Calculated properties

* SnVS2Se2 (P-3m1): rVV10+SOC calculated energy gap 0.00 eV
* CuAu-ordered InCuS2 (P-4m2, no. 115), -0.8% biaxial strain in the (001) plane: GW (G0W0 from HSE06) calculated energy gap 1.03 eV; vs observed: unstrained InCuS2 (chalcopyrite, I-42d): band gap = 1.53 eV (300 K)
* BiRuCa2O6 (Fm-3m, no. 225): PBEsol calculated energy gap 0.00 eV
* Ni3Co3Ru2Ta2Ti2 (P1, no. 1): HSE12s calculated energy gap 0.00 eV
* ordered PbS0.4Se0.4Te0.2 (C2/m, no. 12), -2.25% uniaxial strain along [010], other dimensions held: PBEsol (remark: doubtful: the gap is so narrow that the bands may be crossed or inverted) calculated energy gap 0.04 eV
* Ba2Sr4N3H3 (C2/m), +0.5% biaxial strain in the (010) plane: HSE06 calculated energy gap 2.61 eV
* PbHg2S3 (P3m1): r2SCAN calculated energy gap 0.73 eV
* MnBr2Cl (Ama2): HSE06 calculated energy gap 0.00 eV
* ZrAg3Se4 (Pmm2, no. 25): r2SCAN calculated energy gap 0.00 eV
* Np (P4/nmm, no. 129), +3% biaxial strain in the (001) plane: revTPSS calculated energy gap 0.00 eV; vs observed: unstrained Np (β, P4/nmm): band gap = 0 eV (metallic, no gap)
* Ca2Ga2O5 (Ima2): evGW0@r2SCAN calculated energy gap 4.51 eV
* CuAuY2 (Pmc21, no. 26), on the lattice of La2AuCu: HSEsol calculated energy gap 0.00 eV